Simulation summary

| Crystal | Space group | Theory | Remark | Mean Fermi velocity [10⁵ m/s] |
|---|---|---|---|---|
| CuIn | P-3m1, no. 164 | r²SCAN | doubtful | 9.901 |